Computed values

Compound	Symmetry	System	Theory	Calculated bandgap [eV]
SrZn2	Imma	on the lattice of SrAl2	LDA	0.00